{"formula": "Th2Fe17H3", "sg": "No. 166", "case": "Ta replacing Th, site fraction 1/4", "xc": "MS-PBEl", "remark": "doubtful: it includes the strain energy of another functional's geometry", "substitutional energy [eV]": 3.33}
{"formula": "Cr6AlP", "sg": "No. 200", "case": "Cu replacing Cr, site fraction 1/24", "xc": "DFT (LDA)", "remark": "doubtful: it includes the strain energy of another functional's geometry", "substitutional energy [eV]": 1.75}
{"formula": "Ti5TaIr2", "sg": "P-4m2", "case": "Ni substituting for Ir, 1 in 8", "xc": "DFT-r2SCAN", "substitutional energy [eV]": 1.81}
{"formula": "GaAl2PSb2", "sg": "No. 156", "case": "In replacing Al (next to 4 Sb), site fraction 1/18", "xc": "r2SCAN+SOC", "remark": "doubtful: it includes the strain energy of another functional's geometry", "substitutional energy [eV]": 0.31}
{"formula": "BaZnSe2", "sg": "P42/m", "case": "Ga substituting for Zn, 1 in 8", "xc": "SevenNet-0 (machine-learned potential)", "substitutional energy [eV]": 0.01}
{"formula": "Li2HgBr4", "sg": "No. 111", "case": "Sb replacing Hg, site fraction 1/4", "xc": "PBEsol+D3(BJ)", "remark": "doubtful: it includes the strain energy of another functional's geometry", "substitutional energy [eV]": 1.82}
{"formula": "MnNi3S4", "sg": "P-43m", "case": "Ag substituting for Mn, 1 in 4", "xc": "PET-OMat-S (machine-learned potential)", "substitutional energy [eV]": 4.01}
{"formula": "WAlO4", "sg": "No. 12", "case": "Sc replacing W, site fraction 1/6", "xc": "BEEF-vdW", "remark": "doubtful: it includes the strain energy of another functional's geometry", "substitutional energy [eV]": -2.94}